At the GGA-PBEsol level, a (101̄0)-oriented surface of hexagonal hafnium platinum germanide (HfPtGe) (P6̄2m) (thickness t = 17.4 Å) shows a work function Φ of 3.70 eV. At the AM05 level, the rhombohedral Ni-Cu-Al compound Ni₂Cu₂Al₃ (112̄0) surface (R3m) (thickness t = 6.7 Å) shows a work function Φ of 4.06 eV.